Computed values

DFT-PBEsol predicts that ZrHfN2 [C2/m] has an electronic density of states near the Fermi level (within about 0.2 eV) of 0.251 states/eV per atom, a Voigt–Reuss–Hill shear modulus of 168.9 GPa, a Hill Young's modulus EH of 420.7 GPa, a Poisson's ratio νH in the Hill approximation of 0.245, a longitudinal wave speed cL in a polycrystal of 6.844 km s⁻¹ and a vt (polycrystal) of 3.976 km s⁻¹. DFT-PBEsol predicts that GaCoZr2 [P2_1/m] has an electronic density of states near the Fermi level (within about 0.2 eV) of 0.818 states/eV per atom. DFT (r2SCAN) predicts that a neutral missing titanium atom in SnV2Ti [P4_2/mmc] (32 atoms per supercell) has a maximum host-atom displacement Δr_max of 0.262 Å. DFT (r2SCAN) predicts that the (100) face of IrB2 (iridium diboride) [Pmmn] (7.8 Å thick) has an average nearest-neighbor distance of 1.878 Å, a film thickness measured between the outermost atomic centers of 6.131 Å and a shortest interatomic distance of 1.704 Å. DFT-PBEsol predicts that the (11-20) surface of Sc2Au4ZnGa [R-3m] (6.9 Å film) has a surface energy of 1.2 J/m^2. DFT-PBEsol gives a neutral missing fluorine atom (site 1 of 3) in CsSnF3 (cesium trifluorostannate) [Pnma] (40-site supercell, all Δμ = 0 relative to the elemental phases) an E_form of 5.0 eV. DFT-PBEsol predicts that lead incorporated on the molybdenum sublattice (next to 9 Mo, 2 Ta and 3 Ti) in Mo8TaTi3 [Immm] (substitution level 1/24) has a substitutional energy of 2.2 eV. B1WC predicts that scheelite lutetium vanadate has a computed largest Eg near the Fermi energy of 4.016 eV and a computed E_LUMO − E_HOMO of 4.016 eV. In experiments on LuVO4 (I41/amd), the band gap is 3.8 eV (single crystal). PBEsol+SOC gives indium incorporated on the cobalt sublattice (site 1 of 2) in Co3Se4O10Cl2 [C2/m] (substitution level 1/6) a computed E_LUMO − E_HOMO of 0.000 eV. MACE-MPA-0 (machine-learned potential) gives Ni3Pd2Co2 [R3m] a Voigt–Reuss–Hill shear modulus of 79.19 GPa, a Hill Young's modulus EH of 208.7 GPa, a C11 of 323.6 GPa, a C12 of 145.3 GPa, a C13 of 111.3 GPa and a C33 of 337.0 GPa. hybrid DFT (HSE06) gives the (101) surface of RuNi2Ga3 [P4/mmm] (8.4 Å film) a computed band gap of 0.0 eV. DFT (r2SCAN) gives the (11-20) face of Al5Ag2Ni [R3m] (4.3 Å thick) (remark: doubtful: it includes the strain energy of another functional's geometry) a surface energy of 1.1 J/m^2. WC predicts that the (110) face of AgAuZr2 [P4/mmm] (8.6 Å thick) (remark: doubtful: it includes the strain energy of another functional's geometry) has a surface energy of 1.7 J/m^2. PET-OMat-S (machine-learned potential) gives the (11-20) face of InBP2 [P3m1] (5.4 Å thick) a surface energy of 0.1 J/m^2. SCAN+rVV10 predicts that the (100) surface of CuHgSI [Pna21] (10.6 Å film) has a valence band maximum below the vacuum level of 5.3 eV. optPBE-vdW gives Ir substituting for Sn in Ta3Sn [Pm-3n] (1 in 8) an electronic density of states near the Fermi level (within about 0.4 eV) of 0.946 states/eV per atom.